Simulation summary

compound  symmetry  system  functional  remark  result
gas-phase dissociative ionization e⁻ + ZrCpF3 → ZrCpF2 + F⁺ + 2 e⁻  -  -  r2SCAN-D4//ωB97X-D3(BJ)  not checked against measurements  thermochemical threshold energy at 0 K 23.98 eV
Y-doped, O-deficient tetragonal Hf0.5Zr0.5O2 (P42/nmc) with Y on 6.25% of cation sites and compensating vacancies on 1.56% of O sites  -  coherent with the (111) plane of the polar phase at +1% biaxial strain, in its own most stable orientation, one SQS supercell (Hf15Zr15Y2O63)  r2SCAN+rVV10  the tetragonal cell is distorted, and is tetragonal only on average  density 8.032 g/cm³; effective polar phonon frequency 228 cm-1
bare a-InGaZnO4 surface  -  surface In atom (bonded to 3 O, and to F of the adsorbate; 0.7 Å below the adsorbate-free surface's top heavy atom) beside reacted NF3 (split into NO (with O from the slab, on O), F (on In and Zn) and 2 × F (on Ga)), coverage = 0.86/nm2  r2SCAN on r2SCAN+rVV10 geometries  one small patch, and a learned potential made the glass; other products may be lower  Bader charge of In (ground state) 1.88 e; Bader charge of In (with the core hole, counting its charge) 2.30 e
CH3CH* ⟶ CH2CH* + H* at the Si-terminated (011) facet of IrSi (lattice constants b < a < c)  -  -  r2SCAN+rVV10//rev-vdW-DF2  not checked against measurements  reaction energy (each species adsorbed separately) -0.04 eV
gas-phase reaction MoCpMe(CO)3 → MoCpMe(CO)2 + CO  -  -  CCSD(T)//PBE0-D3(BJ)  -  bond dissociation enthalpy at 298 K 150.9 kJ/mol
amorphous In-Ga-Zn oxide (In:Ga:Zn = 1:1:4)  -  Zn atom (bonded to 4 O; 2.55 Å from the defect) at interstitial H (charge -1; as a hydroxyl; nearest metals Zn at 2.5 Å, In at 2.5 Å, Zn at 2.6 Å, Zn at 2.6 Å and In at 2.7 Å)  LAK on r2SCAN geometries  such values missed their lab check; a learned potential made the glass; it may ionize in a larger cell; metals trap two of the electrons, and in HSE06 such forms are almost never as stable as charge +1; includes a lasting rearrangement of the glass  quadrupole coupling C_Q of ⁶⁷Zn 14.4 MHz
gaseous GaH2(NHtBu)⁻  -  doublet, anion of: (tert-butylamido)dihydridogallium  ωB97X-D3(BJ)  the ion is at best metastable  Ga-H distance (center to ligand) 1.622 Å; Ga-N distance 1.942 Å; H-Ga-H angle 114 degrees; smallest H-Ga-N angle 105 degrees; largest H-Ga-N angle 111 degrees
B2H6 on defective single-layer MoS2 (unsupported), with 1 in 16 S sites of the top S layer vacant  -  molecularly adsorbed at 0.72 per nm²  r2SCAN+rVV10  -  deformation energy of the surface 0.00 eV; deformation energy of the adsorbate 0.00 eV; interaction energy of the deformed adsorbate and surface -0.26 eV; nonlocal dispersion term of the adsorption energy -0.19 eV
the transition state in the aqueous cleavage of the Si-N bond of Si(NH2)-NH at a corner of the cage Si4(NH)6, whose other corners bear H (a cluster model of silicon nitride) by HF  -  3 further explicit waters, etchant at 1 mol/L, direct path with no adduct; at this point: Si-F forms and Si-N breaks  B3LYP-D4/C-PCM  -  Si-N distance (bond to the leaving group) 1.902 Å; magnitude of the imaginary frequency 77 cm-1; Si-F distance (forming bond) 2.623 Å; angle between the forming bond and the bond to the leaving group 174 degrees
gaseous MoO2Cl(NH2)  -  name: amidochlorodioxomolybdenum  ωB97M-V//ωB97X-D3(BJ)  a structure keeps a stray imaginary mode  Mo 4d share of the extra electron's orbital in the relaxed anion 63 %; O 2p share of the extra electron's orbital in the relaxed anion 18 %; Cl 3p share of the extra electron's orbital in the relaxed anion 8 %; share of the extra electron's orbital in the relaxed anion that lies outside the free atoms' occupied shells 5 %; root-mean-square radius of the extra electron's orbital in the relaxed anion 1.6 Å
wurtzite AlN  P63mc  Se on N's site  r2SCAN meta-GGA  this charge state isn't settled; may be far off, from a poor partition  Bader charge of the Se atom (defect charge -1) -1.69 e
C6H6⁺ + Ru⁻ ion-pair channel in gas-phase electron–Ru(C6H6) collisions  -  -  CCSD(T)//ωB97X-D3(BJ)  not checked against measurements; some of this molecule's thresholds have a large triples correction; an atom's spin-orbit lowering may be too small  thermochemical threshold energy at 0 K 10.25 eV
diamond cubic Si  Fd-3m  interstitial C next to interstitial C, charge -1, spin 1/2, about Cs symmetry, nucleus: C with 3 Si at 1.77 to 1.81 Å, part of the defect, 2.66 Å from the atom with the most spin  DD-PBE0 on HSE06 geometries  -  isotropic ¹³C hyperfine coupling a -1.40 MHz; axial ¹³C hyperfine coupling b (A∥ = a + 2b) -0.27 MHz; net spin on the atom (in its Voronoi cell) 0.001 electrons
a free-standing (100) film of 6 cation layers cut from monoclinic (P21/c) ZrO2  -  with 2 H2O taken up on each face per 28 Å² cell  PBEsol on r2SCAN+rVV10 geometries  not checked against measurements  energy relative to the bulk monoclinic (P21/c) phase and free H2O at 0 K -69.2 meV per cation
neutral aqueous hydrolysis of Sc(OH)2(H2O)–NHSc(OH)2(H2O) (a cluster mimicking ScN) at the Sc–N bond  -  neat H₂O, hydrolytic route, 3 added explicit H₂O  LC-ωPBE-D3(BJ)/SMD//B3LYP-D4  this method missed its lab check; the metal has fewer neighbors than in many solids, so may react far more easily than its film; the metal may hold too few waters; ωB97M-V's barriers on metals are below measured ones; forms with a further bridge, which can be much lower, were left out  Gibbs energy barrier at 25 °C (largest rise from the reactants or any minimum reached first) 52.7 kJ/mol; log10 of the Eyring rate per bond in s⁻¹ (25 °C, in pure water) 3.6
AsH3/a-HfO2 with 6.7 surface OH groups per nm²  -  molecularly adsorbed at 0.84 per nm²  r2SCAN+rVV10  one small patch, and a learned potential made the glass  shortest bond from adsorbate As to surface Hf 3.15 Å; largest change in As-H bond length on adsorption -0.007 Å